Compound; Symmetry; System; Method; Result
Al4TeSe2S; -; isolated sheet; LDA; "mean nearest-neighbor separation 2.410 Å; height difference Δz between the highest and lowest atoms 5.121 Å; cell parameter a 3.740 Å; lattice parameter b 6.433 Å; average of the 4 shortest interatomic distances from the Al site 2.478 Å"
PbZrO3; P4mm, tetragonal; (100)-plane biaxial strain: +1.5%, cell clamped out of plane; PBE; "mean nearest-neighbor separation 2.152 Å; minimum distance from Pb to its nearest neighbors 2.568 Å; largest Pb–ligand distance in the first coordination shell 2.582 Å"
Nb3CN2; P-6m2, hexagonal; (0001)-plane biaxial strain: -4.5%, cell clamped out of plane; PBE; "mean nearest-neighbor separation 2.175 Å; minimum distance from C to its nearest neighbors 2.180 Å; largest C–ligand distance in the first coordination shell 2.180 Å"
ScZnGaO4; R3m; on the lattice of ScZnAlO4; LDA; "mean nearest-neighbor separation 1.919 Å; average of the 5 shortest interatomic distances from the Ga site 1.878 Å"
YScInN3; C2/m, monoclinic; strained +0.75% in shear between [010] and [001]; r2SCAN; "mean nearest-neighbor separation 2.287 Å; minimum distance from Sc to its nearest neighbors 2.249 Å; largest Sc–ligand distance in the first coordination shell 2.373 Å"
WMoS4; P-6m2, hexagonal; uniaxial [1-100] strain of +2%, laterally clamped; PBE+D3(BJ); "mean nearest-neighbor separation 2.406 Å; minimum distance from W to its nearest neighbors 2.409 Å; largest W–ligand distance in the first coordination shell 2.423 Å"
HfTaS2Te2; -; isolated sheet, under an in-plane biaxial strain of +0.5%; r2SCAN; "mean nearest-neighbor separation 2.602 Å; height difference Δz between the highest and lowest atoms 3.767 Å; minimum distance from Te to its nearest neighbors 2.820 Å; largest Te–ligand distance in the first coordination shell 2.870 Å"
MgSc7; P-6m2, hexagonal; (0001)-plane biaxial strain: +2.4%, cell clamped out of plane; LDA; "mean nearest-neighbor separation 3.139 Å; minimum distance from Mg to its nearest neighbors 3.160 Å; largest Mg–ligand distance in the first coordination shell 3.282 Å"
W3MoSe8; P-6m2; +1% biaxial strain in the (0001) plane, other dimensions held; PBE+D3(BJ); "mean nearest-neighbor separation 2.541 Å; minimum distance from Se to its nearest neighbors 2.535 Å; largest Se–ligand distance in the first coordination shell 2.543 Å"
NbW3S2Se6; P3m1, trigonal; (0001)-plane biaxial strain: +3.6%, cell clamped out of plane; r2SCAN+D3(BJ); "mean nearest-neighbor separation 2.535 Å; minimum distance from Se to its nearest neighbors 2.557 Å; largest Se–ligand distance in the first coordination shell 2.591 Å"
La4Y2O9; C2/m, monoclinic; (001)-plane biaxial strain: +3%, cell clamped out of plane; PBE; "mean nearest-neighbor separation 2.348 Å; minimum distance from La to its nearest neighbors 2.377 Å; largest La–ligand distance in the first coordination shell 2.830 Å"
SnBiSbTe4; -; isolated sheet, under an in-plane biaxial strain of -3%; PBE; "mean nearest-neighbor separation 3.074 Å; height difference Δz between the highest and lowest atoms 11.55 Å; minimum distance from Bi to its nearest neighbors 3.046 Å; largest Bi–ligand distance in the first coordination shell 3.275 Å"
Ti3Hf2Zr3Si8; Pmm2, orthorhombic; cell parameters taken from Ti3Hf2Nb3Si8; PBE; "mean nearest-neighbor separation 2.613 Å; average of the 12 shortest interatomic distances from the Zr site 2.902 Å"
spinel NiIn2S4; -; uniaxial [111] strain of -2.25%, laterally clamped; PBEsol; "mean nearest-neighbor separation 2.302 Å; minimum distance from S to its nearest neighbors 2.178 Å; largest S–ligand distance in the first coordination shell 2.189 Å"
Sn2Ge3Se2Te3; Cm, monoclinic; (001)-plane biaxial strain: +3%, cell clamped out of plane; PBEsol; "mean nearest-neighbor separation 2.776 Å; minimum distance from Sn to its nearest neighbors 2.849 Å; largest Sn–ligand distance in the first coordination shell 3.298 Å"
Sr2TiFeO6; Fm-3m, cubic; cell parameters taken from Sr2RuFeO6; r2SCAN; "mean nearest-neighbor separation 2.123 Å; average of the 6 shortest interatomic distances from the Ti site 1.973 Å"